formula; symmetry; case; theory; remark; result
ScAsTe; No. 129; -; BEEF-vdW; without LO-TO splitting; highest-frequency Γ mode without LO–TO splitting 210 1/cm
Mg4CdS5; No. 119; -; DFT-PBEsol; -; total (electronic + ionic) dielectric constant 7.2
BeCd3Se4; No. 160; -; PET-OMat-S (machine-learned potential); -; average volume per atom 26.6 Å^3/atom
Rb2TaF4; No. 139; on the lattice of Rb2VF4; PET-OMat-S (machine-learned potential); -; largest normal-mode wavenumber at the simulation cell's Brillouin-zone center 504.9 1/cm
NaRbAu2; No. 123; -; AM05; -; theoretical band-gap energy 0.00 eV
MgCdZn4O6; P3m1; -; PET-OMAD-S (machine-learned potential); -; bulk modulus 129 GPa
TaCo3S4; No. 215; -; DFT-PBEsol; "not the ground state; doubtful: the run may have ended in a false, metastable or unconverged electronic or spin state"; E_f -0.45 eV atom⁻¹
NaLiCo2O4; No. 166; 1 + 1 superlattice; TPSSh; -; theoretical band-gap energy 2.83 eV
TiPt6Pd; No. 123; at 15 GPa; EAM (force field); without LO-TO splitting; highest-frequency Γ mode without LO–TO splitting 276 1/cm
LaYTe2F2; No. 10; -; PET-MAD-S 1.6 (machine-learned potential); -; average volume per atom 26.5 Å^3/atom
TiMo2TaSi4; No. 25; +3% uniaxial strain along [010]; LAK; -; mean density of states in a window of roughly ±0.2 eV centred on EF 0.406 states/eV per atom
CuNb2Sb3; P-4m2; +1.5% uniaxial strain along [001], other dimensions held; DFT (r2SCAN); -; "average nearest-neighbor distance 2.797 Å; shortest Nb nearest-neighbour distance 2.865 Å; maximum first-shell Nb–neighbour separation r_max 3.052 Å"
ScNb2Mn3; P4/mmm; at 8 GPa; HSE12s; -; theoretical band-gap energy 0.00 eV
BaIn2PbO6; No. 148; -; r2SCAN+rVV10; -; E_f -1.87 eV atom⁻¹
La2NiZn; No. 38; +3% biaxial strain in the (001) plane; DFT (r2SCAN); -; theoretical band-gap energy 0.00 eV
Co2Mn3O8; No. 186; -; DFT-PBEsol; not the ground state; "isotropic shear modulus μ (Hill approximation) 86.06 GPa; aggregate Young's modulus Y (VRH) 226.3 GPa; c11 362.6 GPa; c12 165.3 GPa; c13 139.1 GPa; c33 256.3 GPa"
LT-TiPtGe; -; at 3 GPa; PET-OMat-S (machine-learned potential); -; average volume per atom 17.6 Å^3/atom
GeSiC; P3m1; -; DFT (r2SCAN); without LO-TO splitting; highest-frequency Γ mode without LO–TO splitting 743 1/cm
MoO3; No. 173; -; DFT-PBEsol; -; minimum optical phonon frequency ω_min at the Γ point (imaginary modes negative) 154.1 1/cm
ZrPtPdMg; No. 216; -; SevenNet-0 (machine-learned potential); -; bulk modulus 133 GPa
In5GaP5Bi; Pmm2; -; PBEsol+D3(BJ); -; mean density of states in a window of roughly ±0.4 eV centred on EF 0.086 states/eV per atom
Mg2Cd2SeS3; No. 1; -; DFT (r2SCAN); -; "theoretical density 3.859 g/cc; average nearest-neighbor distance 2.487 Å; unit cell dimension a 3.958 Å; lattice constant b 6.404 Å; lattice parameter c 7.826 Å; mean separation ⟨d⟩ between sulfur and its 4 closest neighbors 2.514 Å"
half-Heusler ScPdBi; No. 216; -; DFT-PBEsol; -; average volume per atom 22.1 Å^3/atom
LiAg2La3O6; C2/m; -; DFT-PBEsol; -; "minimum optical phonon frequency ω_min at the Γ point (imaginary modes negative) 44.49 1/cm; mean electronic dielectric constant ε∞ 4.419; long-wavelength index of refraction (isotropic average) 2.102"